When CoRuMoNb [No. 216] is calculated with DFT-PBEsol (remark: doubtful), the density of states within about 0.2 eV of the Fermi energy is 1.575 states/eV per atom and the orbital contribution to the magnetic moment of the most magnetic element is 0.042 μB.